* monoclinic In3P2As [C2]: PBEsol transverse wave speed c_T in a polycrystalline solid 2.445 km s⁻¹, θ_D from the mean sound velocity 273.2 K
* monoclinic Ca4Mg2As2BiSb [Cm]: PET-OMAD-S+D3(BJ) (machine-learned potential) transverse wave speed c_T in a polycrystalline solid 2.461 km s⁻¹, θ_D from the mean sound velocity 274.4 K
* rhombohedral Ti3Cu2AgS8 [R-3m]: PBEsol transverse wave speed c_T in a polycrystalline solid 2.501 km s⁻¹, θ_D from the mean sound velocity 322.6 K
* monoclinic Li2CdSiTe3Se [Cm]: PBEsol transverse wave speed c_T in a polycrystalline solid 1.594 km s⁻¹, θ_D from the mean sound velocity 175.5 K
* cubic Ti6InGaSe [F-43m]: PBEsol transverse wave speed c_T in a polycrystalline solid 2.714 km s⁻¹, θ_D from the mean sound velocity 346.9 K
* orthorhombic YLuNi2In4 [Amm2]: r2SCAN transverse wave speed c_T in a polycrystalline solid 2.320 km s⁻¹, θ_D from the mean sound velocity 282.6 K
* orthorhombic Rb2Na2MgCd3Bi4 [Fmm2]: PET-MAD-S 1.6 (machine-learned potential) transverse wave speed c_T in a polycrystalline solid 1.357 km s⁻¹, θ_D from the mean sound velocity 139.0 K
* triclinic Ca3Bi3As2PSe2S [P1]: r2SCAN transverse wave speed c_T in a polycrystalline solid 2.400 km s⁻¹, θ_D from the mean sound velocity 265.9 K
* monoclinic CaLaAgTe3 [P2_1/m]: PBEsol transverse wave speed c_T in a polycrystalline solid 1.879 km s⁻¹, θ_D from the mean sound velocity 200.0 K
* Sc4Ti4SiGe3 [I4mm]: PET-OMAD-S (machine-learned potential) transverse wave speed c_T in a polycrystalline solid 3.368 km s⁻¹, θ_D from the mean sound velocity 426.0 K
* AgPdAu2Sn16 [P2]: PET-OMAD-S (machine-learned potential) transverse wave speed c_T in a polycrystalline solid 1.117 km s⁻¹, θ_D from the mean sound velocity 129.9 K
* ZnCo3Te4O12 [P-1]: HSE06 (remark: not the ground state) transverse wave speed c_T in a polycrystalline solid 2.810 km s⁻¹, θ_D from the mean sound velocity 404.6 K
* orthorhombic La3Pt3InGa2 [Amm2]: PBEsol transverse wave speed c_T in a polycrystalline solid 1.794 km s⁻¹, θ_D from the mean sound velocity 215.1 K
* tetragonal YMnNiGe2 [I-4m2]: PBEsol transverse wave speed c_T in a polycrystalline solid 2.720 km s⁻¹, θ_D from the mean sound velocity 357.4 K
* orthorhombic CsK5S6 [Amm2]: PET-OMAD-S (machine-learned potential) transverse wave speed c_T in a polycrystalline solid 2.056 km s⁻¹, θ_D from the mean sound velocity 217.0 K
* orthorhombic Ti4PdPt3 [Fmm2]: EAM (force field) transverse wave speed c_T in a polycrystalline solid 1.783 km s⁻¹, θ_D from the mean sound velocity 236.9 K